Calculated properties

At the HSE06 + spin-orbit coupling level, holes in CaSn4Te5 (Immm) shows a peak thermoelectric power factor per relaxation time at 300 K of 16 ×10¹⁰ W/(m K² s), a peak thermoelectric power factor per relaxation time at 600 K of 42 ×10¹⁰ W/(m K² s) and a peak thermoelectric power factor per relaxation time at 900 K of 67 ×10¹⁰ W/(m K² s).
At the HSE06 + spin-orbit coupling level, valence-band holes in monoclinic K₃Sb₂N₂O₆F₇ (No. 12) (remark: The holes are so heavy that they may hop rather than move in bands, which the calculation assumes) shows a peak thermoelectric power factor per relaxation time at 300 K of 7.9 ×10¹⁰ W/(m K² s), a peak thermoelectric power factor per relaxation time at 600 K of 7.4 ×10¹⁰ W/(m K² s) and a peak thermoelectric power factor per relaxation time at 900 K of 7.5 ×10¹⁰ W/(m K² s).
At the HSE06 + spin-orbit coupling level, valence-band holes in monoclinic SnBa₂Se₂S₂ (No. 11) shows a peak thermoelectric power factor per relaxation time at 300 K of 5.0 ×10¹⁰ W/(m K² s), a peak thermoelectric power factor per relaxation time at 600 K of 12 ×10¹⁰ W/(m K² s) and a peak thermoelectric power factor per relaxation time at 900 K of 17 ×10¹⁰ W/(m K² s).
At the HSE06 + spin-orbit coupling level, valence-band holes in monoclinic ScSeS (No. 12) shows a peak thermoelectric power factor per relaxation time at 300 K of 26 ×10¹⁰ W/(m K² s), a peak thermoelectric power factor per relaxation time at 600 K of 62 ×10¹⁰ W/(m K² s) and a peak thermoelectric power factor per relaxation time at 900 K of 85 ×10¹⁰ W/(m K² s).